{"formula": "aluminum nitride", "case": "vacancy–Y complex (v_N–Y_Al), charge -2, spin 1/2, about Cs symmetry, nucleus: N with 4 Al at 1.84 to 1.97 Å, 3.73 Å from the atom with the most spin, mean of 2 alike", "xc": "PBEsol on HSE06 geometries", "isotropic hyperfine parameter A_iso of ¹⁴N [MHz]": 3.23, "axial part b of the ¹⁴N hyperfine interaction (A∥ = a_iso + 2b) [MHz]": 0.55, "quadrupolar coupling constant C_Q for nitrogen-14 [MHz]": -0.22, "Voronoi atomic spin population ρ [electrons]": 0.009}
{"formula": "gallium nitride", "case": "Mg–Ca complex (Mg_Ga–Ca_Ga), charge 0, spin 1, about C1 symmetry, nucleus: N with 2 Ga at 1.93 Å, 1 Mg at 2.09 Å and 1 Ca at 2.23 Å, with the most spin", "xc": "r2SCAN on HSE06 geometries", "remark": "in a test radical the isotropic part was over 25% off the all-electron value", "isotropic hyperfine parameter A_iso of ¹⁴N [MHz]": 22.3, "axial part b of the ¹⁴N hyperfine interaction (A∥ = a_iso + 2b) [MHz]": 17.1}